[r2SCAN+rVV10] Sr2CaS3 (Immm, #71), absolute temperature 300 K: frequency below which heat is carried in 100 nm grains (50%) = 91 cm-1, frequency below which heat is carried in 100 nm grains (90%) = 168 cm-1
[r2SCAN] rhombohedral yttrium oxyfluoride (R-3m, #166): rms displacement along one axis at 298 K (Y) = 0.063 Å, rms displacement along one axis at 298 K (O) = 0.074 Å, rms displacement along one axis at 298 K (F) = 0.088 Å
[r2SCAN+rVV10] BaAg2Se2 (Pnma, #62): rms displacement at 298 K (Ag, a) = 0.147 Å, rms displacement at 298 K (Ag, b) = 0.155 Å, rms displacement at 298 K (Ag, c) = 0.158 Å, rms displacement at 298 K (Ba, a) = 0.134 Å, rms displacement at 298 K (Ba, b) = 0.119 Å, rms displacement at 298 K (Ba, c) = 0.108 Å
[r2SCAN] SrSbO2F (P2_1/m, #11), absolute temperature 300 K: lattice thermal conductivity within one 100 nm grain (a) = 1.1 W/(m K), lattice thermal conductivity within one 100 nm grain (b) = 3.4 W/(m K), lattice thermal conductivity within one 100 nm grain (c) = 1.4 W/(m K)